* Ga4B2P4SbAs in C222: MACE-MPA-0 (machine-learned potential) longitudinal speed of sound in a polycrystal 4.930 km/s, transverse speed of sound in a polycrystal 2.573 km/s, elastic Debye temperature 322.4 K
* Co4GaSe8 in F-43m: PET-OMat-S (machine-learned potential) longitudinal speed of sound in a polycrystal 4.070 km/s, transverse speed of sound in a polycrystal 2.198 km/s, elastic Debye temperature 268.3 K
* Ba4Sr2N3H3 in C2/m: DFT (PBEsol) longitudinal speed of sound in a polycrystal 3.591 km/s, transverse speed of sound in a polycrystal 2.076 km/s, elastic Debye temperature 249.4 K
* SnGe4CSi2 in P1: DFT (PBEsol) longitudinal speed of sound in a polycrystal 5.687 km/s, transverse speed of sound in a polycrystal 3.330 km/s, elastic Debye temperature 405.9 K
* cubic strontium stannate: AM05 longitudinal speed of sound in a polycrystal 6.757 km/s, transverse speed of sound in a polycrystal 4.017 km/s, elastic Debye temperature 553.5 K
* Cd3AlGa2As3Se3 in Cm: DFT (PBEsol) longitudinal speed of sound in a polycrystal 4.247 km/s, transverse speed of sound in a polycrystal 2.243 km/s, elastic Debye temperature 254.6 K
* Ra2TlTaO6 in Fm-3m: PET-MAD-S 1.6 (machine-learned potential) longitudinal speed of sound in a polycrystal 4.643 km/s, transverse speed of sound in a polycrystal 2.659 km/s, elastic Debye temperature 350.7 K
* Nb6CoRh in Pm-3: PET-OMat-S (machine-learned potential) longitudinal speed of sound in a polycrystal 5.939 km/s, transverse speed of sound in a polycrystal 3.197 km/s, elastic Debye temperature 413.9 K
* Mo3Rh in Pm-3n: SevenNet-0 (machine-learned potential) longitudinal speed of sound in a polycrystal 5.992 km/s, transverse speed of sound in a polycrystal 2.615 km/s, elastic Debye temperature 352.5 K
* IrCoPtAl in P4mm: DFT (PBEsol) longitudinal speed of sound in a polycrystal 5.104 km/s, transverse speed of sound in a polycrystal 2.687 km/s, elastic Debye temperature 377.3 K
* Pd6MgIn in Cmmm: DFT (PBEsol) longitudinal speed of sound in a polycrystal 4.652 km/s, transverse speed of sound in a polycrystal 2.165 km/s, elastic Debye temperature 292.2 K
* RuCu4Ni4 in I4/mmm: DFT (r2SCAN) longitudinal speed of sound in a polycrystal 5.560 km/s, transverse speed of sound in a polycrystal 2.782 km/s, elastic Debye temperature 413.1 K
* BaO in F-43m: DFT (r2SCAN) longitudinal speed of sound in a polycrystal 3.630 km/s, transverse speed of sound in a polycrystal 1.335 km/s, elastic Debye temperature 152.4 K [experiment: BaO (rock salt, Fm-3m): longitudinal speed of sound 4.528 km/s (296 K, adiabatic, Hill average of single-crystal constants, ultrasonic pulse), transverse speed of sound 2.43 km/s (polycrystal), Debye temperature 291.6 K (298 K, from elastic constants, Hill average of single-crystal constants)]
* Ca2MgTeS2 in Immm: DFT (PBEsol) longitudinal speed of sound in a polycrystal 5.352 km/s, transverse speed of sound in a polycrystal 3.094 km/s, elastic Debye temperature 357.2 K
* Ca2MgMoO6 in Fm-3m: DFT (r2SCAN) longitudinal speed of sound in a polycrystal 8.013 km/s, transverse speed of sound in a polycrystal 4.576 km/s, elastic Debye temperature 666.2 K
* Rb3LuSc2Po6 in C2/m: DFT (PBEsol) (remark: doubtful: it relaxed to a cell whose proportions differ from the given one's by over 8%) longitudinal speed of sound in a polycrystal 2.704 km/s, transverse speed of sound in a polycrystal 1.547 km/s, elastic Debye temperature 154.8 K
* ordered Ta0.25Nb0.75Sn2 in P422: DFT (PBEsol) longitudinal speed of sound in a polycrystal 4.546 km/s, transverse speed of sound in a polycrystal 2.523 km/s, elastic Debye temperature 299.2 K
* GaBP2 in Cmmm: DFT (r2SCAN) longitudinal speed of sound in a polycrystal 7.566 km/s, transverse speed of sound in a polycrystal 4.488 km/s, elastic Debye temperature 580.7 K
* ordered In0.2Ga0.6Al0.2As0.6Sb0.4 in Cm: MACE-MPA-0+D3(BJ) (machine-learned potential) longitudinal speed of sound in a polycrystal 4.227 km/s, transverse speed of sound in a polycrystal 2.202 km/s, elastic Debye temperature 247.3 K
* ZrTi2V6Mn3 in Immm: DFT (PBEsol) longitudinal speed of sound in a polycrystal 6.109 km/s, transverse speed of sound in a polycrystal 2.728 km/s, elastic Debye temperature 386.5 K
* LaPtSiGe in Amm2: hybrid DFT (HSE06) longitudinal speed of sound in a polycrystal 4.746 km/s, transverse speed of sound in a polycrystal 2.626 km/s, elastic Debye temperature 319.7 K
* Nb2VNi in Ama2: DFT (PBEsol) longitudinal speed of sound in a polycrystal 6.154 km/s, transverse speed of sound in a polycrystal 3.213 km/s, elastic Debye temperature 436.5 K
* Y2Cu3AlGa in Cm: DFT (PBEsol) longitudinal speed of sound in a polycrystal 4.829 km/s, transverse speed of sound in a polycrystal 2.563 km/s, elastic Debye temperature 328.3 K
* Co5PdNi6 in Cmmm: DFT (PBEsol) longitudinal speed of sound in a polycrystal 6.264 km/s, transverse speed of sound in a polycrystal 3.398 km/s, elastic Debye temperature 510.6 K